Calculations on gaseous Mo(O2CH)⁻ (septet, anion of: (formato)molybdenum) with PBE0-D3(BJ)//ωB97X-D3(BJ) (remark: a ground state's spin is unsure) yield an Eel(quintet) − Eel(septet) of 0.26 eV. Calculations on O migration by the vacancy mechanism in rock-salt TiN [Fm-3m] (path: the lowest for long-range travel, on N's site, paired with a vacancy of N) with r2SCAN meta-GGA (remark: not checked against measurements) yield a migration barrier of 3.32 eV. With ωB97M-V//ωB97X-D3(BJ), we obtain for the gas-phase dissociative ionization e⁻ + Zn(NEt2)2 → Zn(NEt2) + NEt2⁺ (rearranged) + 2 e⁻ (remark: not checked against measurements) a thermochemical threshold at 0 K of 8.24 eV. Calculations on an O atom (neighbours Zn at 1.98 Å (which has 4 O), Zn at 2.00 Å (5 O), In at 2.07 Å (5 O), In at 2.29 Å (4 O); 2.69 Å from the defect) at interstitial H (charge -1; as H on metal; nearest metals In at 1.8 Å, In at 2.9 Å, Zn at 3.3 Å, In at 3.4 Å and Zn at 3.5 Å) in amorphous InGaZnO4 of low density (5.24 g/cm³) with LAK ΔSCF on r2SCAN geometries (remark: not checked against measurements; a learned potential made the glass; usually not the lowest form at this charge; without the cell's charged background, about 0.2 eV higher per unit of positive charge) yield an EB(O 1s) − ⟨EB(O 1s, defect-free film)⟩ of -0.52 eV. Calculations on Y_Al in corundum (Al2O3) (charge +1, spin 1/2, about C1 symmetry, nucleus: O with 3 Al at 1.86 to 1.95 Å and 1 Y at 2.14 Å, 2.25 Å from the atom with the most spin) with DD-PBE0 on HSE06 geometries yield an isotropic part of the ¹⁷O hyperfine tensor of -45.9 MHz, a ¹⁷O anisotropic HFCC A_aniso (A∥ = A_iso + 2A_aniso) of -31.9 MHz, an oxygen-17 quadrupole coupling constant (QCC) of -2.86 MHz and a Voronoi atomic spin population ρ of 0.182 electrons. With TASK, we obtain for V_O near the interface of Al2O3 with cation-terminated In0.5Ga0.5As(001) (5.8 Å into the amorphous Al2O3 from interface 2, the lower cation-terminated (001) face of In0.5Ga0.5As against Al2O3, at a site bonded to 3 Al) (remark: one site in one model; a nearby site is lower; a lower state of another sort isn't counted; not converged with the cell's size; a lower structure may be missing; the same calculation in HSE06 missed its lab check) an effective correlation energy U (negative for negative-U behavior), charge state +1 of 0.43 eV. Calculations on Al interstitial in a-W4N (relaxation started from the biggest holes in the network, averaged over sites) with PBEsol on r2SCAN geometries (remark: not checked against measurements; a learned potential made the glass) yield a solution energy relative to bulk Al of 0.55 eV. Calculations on the reaction SiMe3(NMe2) → SiMe3* + NMe2* (SiMe3(NMe2) = (dimethylamino)trimethylsilane) on (0001) facet of wurtzite-type ZnO bearing 5.6 bridging hydroxyl (OH) groups per square nanometer (10 Pa gas pressure, 1.08 nm² cell) with transition-state theory on r2SCAN+rVV10 (remark: this method missed its lab check on sticking probabilities; other bonds change too; the polar slab has an unscreened field; the saddle may be that of another motion) yield a log10 of the reverse rate constant in s⁻¹ at 250 °C of -2.1. Calculations on an O atom (of a hydroxyl; neighbours Zn at 1.92 Å (which has 4 O), In at 2.06 Å (5 O); H at 0.991 Å; 0.99 Å from the defect) at interstitial H (charge -1; as a hydroxyl; nearest metals Zn at 2.4 Å, Ga at 2.5 Å, In at 2.5 Å, In at 3.0 Å and Ga at 3.2 Å) in In-Ga-Zn oxide (amorphous, 2:2:1 metal atomic ratio) with r2SCAN meta-GGA (remark: such values missed their lab check; a learned potential made the glass; it may ionize in a larger cell; metals trap two of the electrons, and in HSE06 such forms are almost never as stable as charge +1) yield a ¹⁷O C_Q of 4.82 MHz and a quadrupolar asymmetry parameter ηQ of 0.73. Calculations on the (0001) I2 intrinsic stacking fault in AlN [P63mc] (in-plane biaxial strain of +2% (positive = tensile)) with r2SCAN meta-GGA yield a dilatation normal to the fault plane of 0.109 Å and a change in electron potential energy across the fault in the direction of the cation face of -0.724 eV. Calculations on the reaction O-H* + Ru(EtCp)2 → O-Ru(EtCp)* + EtCpH (Ru(EtCp)2 = bis(ethylcyclopentadienyl)ruthenium) at a full inhibitor layer of 3-hexyne (bound by hexyne + H* → C6H11*; 3.0 per nm²) on hydroxylated m-ZrO2(-111) with 4.5 bridging OH/nm² (10 Pa gas pressure, 1.33 nm² cell) with transition-state theory on r2SCAN+rVV10 (remark: not checked against measurements; from a constrained structure, not a true saddle; the final products' energy is unknown; with estimated vibrations) yield a log10 of the net rate per site in s⁻¹ at 150 °C, ignoring competing reactions of -61.4, a log10 of the net rate per site in s⁻¹ at 250 °C, ignoring competing reactions of -50.1 and a log10 of the net rate per site in s⁻¹ at 350 °C, ignoring competing reactions of -42.3. Calculations on the reaction Ru(C2H5)Cp(CO)2* → Ru(CH3CH)Cp(CO)2* + H* on Ru(0001) precovered with 3.1 C2H5 per nm² (A = 1.59 nm²) with harmonic transition-state theory on r2SCAN+rVV10//rev-vdW-DF2 (remark: the same calculation in rev-vdW-DF2 missed its lab check on clean surfaces' barriers; the barrier may be too high, as the path starts above the reactants' lowest state; may be too fast, as any rise to the separated fragments isn't counted) yield a log10 of the forward rate constant in s⁻¹ at 200 °C of 6.6, a log10 of the forward rate constant in s⁻¹ at 300 °C of 7.8, a log10 of the forward rate constant in s⁻¹ at 400 °C of 8.6 and a log10 of the reactive sticking probability at 300 °C, assuming no blocking by the layer of 0.0. With r2SCAN meta-GGA, we obtain for interstitial Si in V2AlC [P63/mmc] a local magnetic moment on Si of 0.0 Bohr magnetons, a relaxation volume of 12.9 Å^3, a minimum Si-Al distance of 2.24 Å and a minimum Si-V distance of 2.64 Å. Calculations on tetragonal (P4mm) BaTiO3(001) sandwiched between short-circuited Ir(001) electrodes (16 cation planes thick, ending in TiO2 below and BaO above, fcc Ir strained to fit the film, abrupt single-domain model, polarized away from the top interface) with PBEsol with a finer k-mesh on r2SCAN+rVV10 geometries (remark: the same calculation in HSE06 missed its lab check; carriers spilled into the film in r2SCAN+rVV10, so barriers and fields reflect a pinned band edge, not the interface) yield a Φn (P pointing away from the interface) of -0.03 eV, an electron barrier height for polarization directed toward the interface of -0.20 eV, a Φp (P pointing away from the interface) of 1.84 eV and a p-type Schottky barrier with polarisation pointing towards the interface of 2.02 eV. Calculations on CO2/Si0.5Ge0.5(100)-p(2×2), bare surface, buckled dimers (molecular adsorption, coverage 0.82 nm⁻²) with r2SCAN+rVV10 (remark: one random arrangement of the alloy) yield a minimum C-Ge distance between adsorbate C and surface Ge of 2.08 Å, a minimum O-Si distance between adsorbate O and surface Si of 1.73 Å and a largest C-O bond length change, adsorbed minus free molecule of 0.211 Å. Calculations on one adsorbed O atom on an Cu(111) substrate with DFT (PBEsol) (remark: the same calculation in r2SCAN+rVV10 missed its lab check on barriers) yield a hopping barrier along the easiest diffusion direction of 0.400 eV. Calculations on MoOCl4 adsorbed on a full inhibitor layer of ethanol (bound by EtOH + OH* → C2H5O* + H2O; 3.4 per nm²), less one molecule per cell, on amorphous SiO2 film surface with an areal OH density of 4.1/nm² (supercell area of 1.45 nm²) with HSE06-D3(BJ)//r2SCAN+rVV10 (remark: not checked against measurements; one patch of a glass that a learned potential made; the slab has a lower form) yield a molecular adsorption energy (negative if bound) of -1.05 eV. Calculations on the reaction Si2H6(g) → SiH3* + SiH3* (dissociative adsorption) at two bonded surface atoms (bare Ge and bare Ge) on otherwise H-covered Ge(110) (1.36 nm² cell) with transition-state theory on HSE06-D3(BJ)//r2SCAN+rVV10 (remark: r2SCAN+rVV10 missed its lab check on barriers) yield a log10(rate/s⁻¹) per free site from the gas at 1 Torr, 300 °C of -0.8, a log10(rate/s⁻¹) per free site from the gas at 1 Torr, 400 °C of -0.4, a log10(rate/s⁻¹) per free site from the gas at 1 Torr, 500 °C of -0.2, a log10 of the rate constant in s⁻¹ from the adsorbed state at 300 °C of 4.9, a log10 of the rate constant in s⁻¹ from the adsorbed state at 400 °C of 5.9 and a log10 of the rate constant in s⁻¹ from the adsorbed state at 500 °C of 6.6. Calculations on a freestanding HfO2 membrane with (110) faces and 8 cation layers, derived from the polar oIII polymorph (Pca2_1) (polar axis ∥ c, surface O-to-Cl exchange (2 Cl per O) at a coverage of 1 exchanged O per 36 Å² on each face) with one-shot HSE06 on r2SCAN+rVV10 orbitals and geometries (remark: not checked against measurements; the k-mesh can miss a band edge) yield an IP (average of both sides) of 9.02 eV, an E_vac − E_CBM averaged over both faces of 3.49 eV and a calculated bandgap energy (counting any surface states) of 5.53 eV. With PBEsol + dilute-defect thermodynamics, we obtain for Hf_Al in HfAl3 [I4/mmm] (Al3Ti-type (D0_22) structure, site symmetry -4m2, multiplicity 4) (remark: not checked against measurements) an E_f^eff (300 °C, stoichiometric) of 1.51 eV, an apparent defect formation energy at 300 °C, 0.2 at.% excess Al of 3.44 eV and an apparent defect formation energy at 300 °C, 0.2 at.% excess Hf of 0.45 eV. Calculations on the reaction MoO2(acac)2* → MoO2(CH3C(O)CHC(CH2)O)(acac)* + H* on Mo(321) (acac: acetylacetonate) with rev-vdW-DF2 (remark: this method puts whole depositions too far uphill) yield a reaction energy E_rxn, non-interacting separate adsorbates of -1.92 eV. With PW6B95-D3(BJ)//ωB97X-D3(BJ), we obtain for the reactant complex (RC) of the protolysis CuI(g) + CH3OH(g) → Cu(CH3O)(g) + HI(g) (multiplicity = 1) (remark: not checked against measurements) an enthalpy minus the summed enthalpies of the isolated reactants, all at 298 K of -99.4 kJ/mol. With r2SCAN meta-GGA, we obtain for Rh interstitial in a-Ta39Al14N47 (relaxation started from the biggest holes in the network, averaged over sites) (remark: not checked against measurements; a learned potential made the glass) a solution energy relative to bulk Rh of 0.69 eV. Calculations on Cu substituting for Al at the coincidence interface of Al-terminated θ-CuAl2(001) with Ti(0001) (one antisite atom per 1.08 nm², matched at 3:15 surface cells, rotated by 15°, Ti strained by 0.1% and -3.6%) with r2SCAN meta-GGA (remark: not checked against measurements; an idealized interface, with no sites tried inside the Ti; the partner has distorted; may not be fully relaxed; the host has moments that may be an artifact; the interface was relaxed in a higher electronic state) yield a solute binding energy at the most stable site relative to a substitutional site in bulk CuAl2, negative if bound of -0.43 eV.